Zr [P6$_{3}$/mmc, no. 194], N$_\text{i}$, most favorable position, N 6-fold coordinated by Zr, with respect to N in gaseous N$_{2}$ by r²SCAN+rVV10 on rescaled r²SCAN geometries (remark: the same calculation in r2SCAN missed its lab check on heats of solution) => dissolution energy neglecting zero-point vibrations -4.29 eV, E$_{sol}$ incl. r2SCAN ZPE -4.28 eV
Cu native-oxide surrogate, Cu$_{2}$O(100) with 5.6 bridging OH per square nanometer, reaction aniline → NHPh* + H* (by N-H scission), supercell area 1.43 nm², p$_{gas}$ = 10 Pa by transition-state theory on HSE06-D3(BJ)//r²SCAN+rVV10 (remark: r2SCAN+rVV10 missed its lab check on sticking probabilities; with estimated vibrations) => log10[k(250 °C)/s⁻¹] for the adsorbed precursor state reacting 4.8
the aqueous cleavage of the Ga-Sb bond of GaCl2(H2O)-SbH2 (a cluster model of GaSb) by water, 3 further explicit waters, in pure water, hydrolysis by PBE0-D3(BJ)/SMD//B3LYP-D4 (remark: this method missed its lab check; includes the metal's uptake of water; the metal may hold too few waters) => ΔG of the reactant complex vs. separated reactants (25 °C) -10.1 kJ mol⁻¹, G$_{rel}$ of the first TS (H transfer) at 25 °C, referenced to the free reactants 78.9 kJ mol⁻¹, free energy ΔG of the uncleaved intermediate (no group other than water added to the metal) measured from the separate reactants at 25 °C 58.6 kJ mol⁻¹, G$_{rel}$(TS2) at 25 °C (Ga–Sb bond rupture, isolated reactants = 0) 71.4 kJ mol⁻¹, free energy of the product complex with respect to the isolated reactants at 25 °C 16.2 kJ mol⁻¹
fluorine-passivated Si(100)-2×1 surface with one fluorine atom on each dimer atom, etch step (*Si)2(*SiF)Si• + Br2(g) → (*Si)2(*SiF)SiBr + Br(g) (the dangling bond taking Br from Br2), 1.18 nm² surface cell by r²SCAN+rVV10 (remark: other bonds change too; without the halogen atom's spin-orbit coupling) => ΔE$_{ZPE}$ (separated reactants → separated products) 0.01 eV
a-In–Ga–Zn–O with cation ratio In:Ga:Zn = 1:1:4, O atom (of a hydroxyl; neighbours Zn at 2.01 Å (which has 4 O), In at 2.19 Å (6 O), Zn at 2.28 Å (5 O); H at 0.974 Å; 0.97 Å from the defect) at an O vacancy holding two H (charge +2; as one H on metal and a hydroxyl; the missing O was bonded to 2 Ga and 1 Zn; nearest metals Ga at 1.8 Å, Zn at 1.9 Å, Ga at 2.0 Å, Ga at 3.2 Å and Ga at 3.4 Å) by HSE06 ΔSCF on r²SCAN geometries (remark: a learned potential made the glass; without the cell's charged background, about 0.2 eV higher per unit of positive charge) => O 1s XPS binding energy shift vs. the mean over O atoms in the defect-free film 0.86 eV
adsorption structure of BH$_{3}$ on bare, non-hydroxylated α-Al$_{2}$O$_{3}$(0001), intact molecule, surface coverage 0.73 nm^-2 by r²SCAN+rVV10 (remark: not checked against measurements) => ΔE$_{ads}$ relative to ½ B$_{2}$H$_{6}$(g) -0.89 eV
aqueous oxidation of the Si-Si bond of SiH3-SiH3 (a cluster model of silicon) by HO2⁻, stepwise oxidative pathway, 1 M etchant, 3 added explicit waters by ωB97M-V/C-PCM//B3LYP-D4 (remark: this method missed its lab check) => ΔG of the reactant complex vs. separated reactants (25 °C) 23.8 kJ mol⁻¹, G(TS1) − G(separated reactants) for Si–O formation at 25 °C 26.3 kJ mol⁻¹, relative Gibbs energy of the intermediate (bond unbroken, 25 °C, separated reactants = 0) 13.1 kJ mol⁻¹, Gibbs free energy of TS2 (Si–O bond formation, Si–Si and O–O bond cleavage) relative to the separated reactants at 25 °C 42.4 kJ mol⁻¹, free energy of the product complex with respect to the isolated reactants at 25 °C -512.7 kJ mol⁻¹
clean Ta(110), reaction MoOCl4 → MoCl4* + O*, 1.23 nm² supercell by rev-vdW-DF2//r²SCAN+rVV10 (remark: not checked against measurements) => reaction energy with the products still adsorbed, referenced to the separated reactants -8.07 eV
reaction Ru(PhEt)(chd)* → Ru(cyclo[C(CHCH3)CHCHCHCHCH])(chd)* + H* on Ru(0001) precovered with 10.1 H per nm², 1.59 nm² cell, PhEt: ethylbenzene, chd: 1,3-cyclohexadiene by rev-vdW-DF2 (remark: this method missed its lab check on clean surfaces' barriers; the search may have missed a lower arrangement of the layer) => E$_{a}$ from the adsorbed reactant 0.33 eV, ΔΔE_TS (covered − clean, each vs. gas phase) 0.41 eV
TiN(100) (clean surface), surface Ti atom (bonded to H and 5 N; 0.1 Å above the adsorbate-free surface's top heavy atom) beside adsorbed atomic H, surface coverage 0.86 nm⁻² by r²SCAN on r²SCAN+rVV10 geometries => Bader charge on Ti in the ground state 1.88 e, Bader charge on core-ionised Ti, counting the hole's positive charge 1.50 e
gaseous Hf(NMe2)4(NH3) by PBE0-D3(BJ) => shortest Hf-N distance, centre to ligand 2.055 angstrom, longest Hf-N bond length, centre to ligand 2.517 angstrom, IAO charge on the central Hf 1.36 e, Bader charge of the central Hf atom 2.49 e
single W adatom on the W_0.75Mn_0.25 surface alloy on W(110) (alloyed in the top layer only) by r²SCAN+rVV10 (remark: this method missed its lab check on metal adatoms; the added element's arrangement is assumed) => adatom adsorption energy, E$_{ads}$ = E(slab+atom) − E(slab) − E(atom) -6.707 eV